Computed values

We ran optB88-vdW on NaAg<sub>2</sub>InCl<sub>6</sub> (R3) and found that its electron effective mass m* is 0.38 m0. We ran PBEsol+D3 on CdMg<sub>3</sub>ZnS<sub>2</sub>Te<sub>3</sub> (Cm) ((001) biaxial strain, ε = -1.6%) and found that its volume is 27.3 Å³ per atom. We ran PBEsol on ZrPt<sub>7</sub> (Fm-3m) and found that its bulk elastic modulus is 264 GPa. We ran LDA on InScO<sub>2</sub> (R-3m) and found that its volume is 14.9 Å³ per atom. We ran LDA on FePb (P6/mmm) and found that its average DOS within approximately ±0.2 eV of the Fermi level is 1.032 states/eV per atom, its spin polarization P close to the Fermi level is -21.39 % and its largest atomic spin magnetic moment is 1.828 Bohr magnetons. We ran r²SCAN on Pb3Sn2Se2Te3 (Imm2) and found that its calculated electronic band gap is 0.30 eV. We ran rVV10 on ZrSnSe4 (P2/m) (remark: without LO-TO splitting) and found that its ω<sub>max</sub>(Γ) is 227 cm⁻¹. We ran HISS on titanium tungsten molybdenum silicide (TiWMo2Si8) (P4/mmm) (remark: without LO-TO splitting) and found that its ω<sub>max</sub>(Γ) is 454 cm⁻¹. We ran PET-MAD-S 1.6 (machine-learned potential) on Ag<sub>3</sub>AuSe<sub>2</sub> (R32) (uniaxial strain ∥ [11-20]: +2%, transverse dimensions constant) and found that its energy difference ΔE with respect to the unstrained lattice is 1.491 meV per atom and its uniaxial stress (tension positive) is 1.102 GPa. When praseodymium iron copper boride (Pr2Fe3CuB4) (C222) is calculated with PBEsol, the ρ is 7.558 g cm⁻³, the average nearest-neighbor distance ⟨d<sub>NN</sub>⟩ is 2.155 Å, the lattice parameter along the a axis is 5.069 Å, the cell parameter along the b axis is 9.510 Å, the c-axis lattice parameter is 5.069 Å and the average of the 4 shortest interatomic distances from the Fe site is 1.990 Å. We ran PBEsol on Zr4CN2O (P2/m) (remark: without LO-TO splitting) and found that its ω<sub>max</sub>(Γ) is 611 cm⁻¹. We ran SevenNet-l3i5 (machine-learned potential) on CoPt<sub>2</sub>Ni (P2/m) ((001) biaxial strain, ε = -1.2%) and found that its volume is 13.4 Å³ per atom. We ran PBEsol on RbCdInBr<sub>6</sub> (P312) and found that its lowest zone-center optical phonon frequency (negative if imaginary) is 32.34 cm⁻¹, its mean clamped-ion dielectric constant is 3.302, its zero-frequency electronic refractive index (directional average) is 1.817 and its optical birefringence (extraordinary minus ordinary) is -0.175. When Mn (R-3m) (at 5 GPa) is calculated with rev-vdW-DF2, the average DOS within approximately ±0.2 eV of the Fermi level is 1.412 states/eV per atom and the average electron speed at the Fermi level is 2.958 10⁵ m/s. We ran r²SCAN on MgLuAlO<sub>4</sub> (Imma) and found that its calculated lowest direct band-gap energy E<sub>dir</sub> is 3.775 eV. We ran PBEsol on Rb<sub>2</sub>AgAuSe<sub>2</sub> (P-6m2) and found that its bulk elastic modulus is 35 GPa.